{"formula": "Au₃InSn₃", "sg": "R3̄", "xc": "r2SCAN", "average Bader volume of Au [Å³]": 27.2, "average Bader volume of In [Å³]": 19.8, "average Bader volume of Sn [Å³]": 24.5}
{"formula": "Pd₃CrSe₄", "sg": "P4̄3m", "xc": "r2SCAN", "average Bader volume of Pd [Å³]": 21.7, "average Bader volume of Cr [Å³]": 10.7, "average Bader volume of Se [Å³]": 29.6}
{"formula": "Dy₂Mn₁₂P₇", "sg": "P6̄", "xc": "r2SCAN", "average Bader volume of Dy [Å³]": 15.1, "average Bader volume of Mn [Å³]": 11.4, "average Bader volume of P [Å³]": 18.3}
{"formula": "CoFeAlS₄", "sg": "P4₁22", "xc": "r2SCAN", "average Bader volume of Co [Å³]": 9.3, "average Bader volume of Fe [Å³]": 13.0, "average Bader volume of Al [Å³]": 4.6, "average Bader volume of S [Å³]": 22.4}
{"formula": "LaIr₂Al₃", "sg": "P6/mmm", "xc": "r2SCAN", "average Bader volume of La [Å³]": 21.6, "average Bader volume of Ir [Å³]": 30.4, "average Bader volume of Al [Å³]": 8.7}
{"formula": "Cs₃SnBr₇", "sg": "P4/mbm", "xc": "r²SCAN+rVV10", "average Bader volume of Cs [Å³]": 40.6, "average Bader volume of Sn [Å³]": 14.3, "average Bader volume of Br [Å³]": 40.7}
{"formula": "La₅Y₃O₁₂", "sg": "I2₁2₁2₁", "xc": "r2SCAN", "average Bader volume of La [Å³]": 19.8, "average Bader volume of Y [Å³]": 13.4, "average Bader volume of O [Å³]": 16.8}
{"formula": "Mg₄Ga₅Sn", "sg": "P4/mmm", "xc": "r2SCAN", "average Bader volume of Mg [Å³]": 6.8, "average Bader volume of Ga [Å³]": 28.7, "average Bader volume of Sn [Å³]": 23.9}
{"formula": "Ba₃Fe₂InO₉", "sg": "P3̄m1", "xc": "r²SCAN+U", "average Bader volume of Ba [Å³]": 20.7, "average Bader volume of Fe [Å³]": 6.9, "average Bader volume of In [Å³]": 10.8, "average Bader volume of O [Å³]": 12.2}
{"formula": "ZrPd₁₅Sn₄", "sg": "P4/mmm", "xc": "r2SCAN", "average Bader volume of Zr [Å³]": 12.3, "average Bader volume of Pd [Å³]": 16.4, "average Bader volume of Sn [Å³]": 15.6}
{"formula": "(NH₄)₃KCu₂Cl₈·4H₂O", "sg": "P4̄", "xc": "r²SCAN+U+rVV10", "average Bader volume of K [Å³]": 20.9, "average Bader volume of Cu [Å³]": 10.4, "average Bader volume of O [Å³]": 16.6, "average Bader volume of N [Å³]": 14.6, "average Bader volume of H [Å³]": 2.4, "average Bader volume of Cl [Å³]": 29.7}
{"formula": "C₄H₈CdCl₂N₈", "sg": "P2₁/c", "xc": "r²SCAN+rVV10", "average Bader volume of Cd [Å³]": 15.2, "average Bader volume of C [Å³]": 5.5, "average Bader volume of N [Å³]": 16.8, "average Bader volume of H [Å³]": 3.1, "average Bader volume of Cl [Å³]": 31.4}
{"formula": "Hg2SBrCl", "sg": "C2/m", "xc": "r²SCAN+rVV10", "average Bader volume of Hg [Å³]": 24.9, "average Bader volume of S [Å³]": 25.7, "average Bader volume of Br [Å³]": 33.7, "average Bader volume of Cl [Å³]": 31.5}
{"formula": "RbFeSe₂", "sg": "C2/c", "xc": "r²SCAN+rVV10", "average Bader volume of Rb [Å³]": 28.5, "average Bader volume of Fe [Å³]": 12.8, "average Bader volume of Se [Å³]": 37.4}
{"formula": "BaSrBiInO₆", "sg": "F4̄3m", "xc": "r2SCAN", "average Bader volume of Ba [Å³]": 22.6, "average Bader volume of Sr [Å³]": 18.1, "average Bader volume of Bi [Å³]": 11.6, "average Bader volume of In [Å³]": 10.7, "average Bader volume of O [Å³]": 14.2}
{"formula": "ScVRu₂", "sg": "Fm3̄m", "xc": "r2SCAN", "average Bader volume of Sc [Å³]": 9.1, "average Bader volume of V [Å³]": 10.3, "average Bader volume of Ru [Å³]": 19.5}